Computed values

crystal & symmetry & theory & L* value & a* (CIELAB colour) & b* (CIELAB color) & chroma C* \\
\hline
Al2CuCr & P4/mmm, tetragonal & r²SCAN & 79 & 0.00 & 1 & 1 \\
Cs2RbCdF6 & Fm-3m & r²SCAN & 46 & -34 & 25 & 42 \\